Computed values

At the r²SCAN level, NaCu₇O₄ (sodium copper oxide) in C2/m shows a calculated minimum direct energy gap of 1.091 eV.

At the r2SCAN+D4 level, cubic perovskite rubidium magnesium trifluoride in Pm-3m shows a calculated minimum direct energy gap of 8.525 eV.

At the HSE06@PBE level, aluminium oxide in R3m (-1.5% uniaxial deformation along [11-20]) shows a calculated minimum direct energy gap of 5.825 eV. In experiments on unstrained Al2O3 (α, R-3c), the band gap is 8.8 eV (direct).

At the LDA level, rock-salt lead(II) selenide in Fm-3m (remark: doubtful: the gap is so narrow that the bands may be crossed or inverted) shows a calculated minimum direct energy gap of 0.051 eV. In the lab, it shows a smallest direct gap of 0.29 eV (rocksalt, 300 K).